[DFT (r2SCAN)] rhombohedral CuO2Tm (R-3m): enthalpy of formation = -2.67 eV/atom
[DFT (r2SCAN)] Mg4InAsSe4 (R3m): enthalpy of formation = -1.23 eV/atom